DFT results

## CdCu₂GeS₃Te [Cm]
PET-OMAD-S+D3(BJ) (machine-learned potential) results
remark: without LO-TO splitting
ω_max(Γ): 369 cm-1

## Sb4S2SeTe3 [Cm]
PET-OMAD-S+D3(BJ) (machine-learned potential) results
remark: without LO-TO splitting
ω_max(Γ): 225 cm-1

## ZnAuHf₄C₂ [P6̄m2]
PBEsol results
remark: without LO-TO splitting
ω_max(Γ): 576 cm-1

## Th₂NSbO [I4̄m2]
MACE-MPA-0 (machine-learned potential) results
remark: without LO-TO splitting
ω_max(Γ): 424 cm-1

## ZnCd₄STe₄ [Imm2]
Stillinger-Weber (force field) results
remark: without LO-TO splitting
ω_max(Γ): 357 cm-1

## In₆Zr₅Hf [Immm]
MACE-MPA-0 (machine-learned potential) results
remark: without LO-TO splitting
ω_max(Γ): 174 cm-1

## CoMoNb₂ [Fm3̄m]
SevenNet-l3i5 (machine-learned potential) results
remark: without LO-TO splitting
ω_max(Γ): 131 cm-1

## NiMnCaP₂ [I4̄m2]
MACE-MPA-0 (machine-learned potential) results
remark: without LO-TO splitting
ω_max(Γ): 298 cm-1

## Fe₈Mn [I4/mmm]
PET-OMat-S (machine-learned potential) results
remark: without LO-TO splitting
ω_max(Γ): 289 cm-1

## VTi₃C₂P₂ [P3m1]
PET-MAD-S 1.6 (machine-learned potential) results
remark: without LO-TO splitting
ω_max(Γ): 589 cm-1

## IrMgP [P2₁/c]
PET-MAD-S 1.6 (machine-learned potential) results
remark: without LO-TO splitting
ω_max(Γ): 456 cm-1

## GaInZn₂Sr [Imm2]
MACE-MPA-0 (machine-learned potential) results
remark: without LO-TO splitting
ω_max(Γ): 182 cm-1

## SnSc₄C₂Se [P6̄m2]
PBEsol results
remark: without LO-TO splitting
ω_max(Γ): 559 cm-1

## GaIn₄Te₄Se [Imm2]
PET-OMAD-S (machine-learned potential) results
remark: without LO-TO splitting
ω_max(Γ): 132 cm-1

## PdV₄ [Fmmm]
PET-OMat-S (machine-learned potential) results
remark: without LO-TO splitting
ω_max(Γ): 261 cm-1

## Cu₂NiCo [P3m1]
MACE-MPA-0 (machine-learned potential) results
remark: without LO-TO splitting
ω_max(Γ): 256 cm-1

## SnPd₂Ca [P6₃/mmc]
PBEsol results
remark: without LO-TO splitting
ω_max(Γ): 219 cm-1

## Pd₅Se₄ [P2₁/c]
PBEsol results
remark: without LO-TO splitting
ω_max(Γ): 247 cm-1

## Zr3Pd2In [P4/mmm]
MACE-MPA-0 (machine-learned potential) results
remark: without LO-TO splitting
ω_max(Γ): 174 cm-1

## AlCr₄Te₈ [F4̄3m]
MACE-MPA-0 (machine-learned potential) results
remark: without LO-TO splitting
ω_max(Γ): 264 cm-1

## In₂Ni₂Mg₃ [R3̄m]
PBEsol results
remark: without LO-TO splitting
ω_max(Γ): 306 cm-1

## Ni₃Pt₃Mo [P6₃/m]
PBEsol results
remark: without LO-TO splitting
ω_max(Γ): 241 cm-1

## InCuPt₂ [I4/mmm]
PET-OMat-S (machine-learned potential) results
remark: without LO-TO splitting
ω_max(Γ): 187 cm-1

## Hg5Se2Te3 [I-4m2]
Stillinger-Weber (force field) results
remark: without LO-TO splitting
ω_max(Γ): 204 cm-1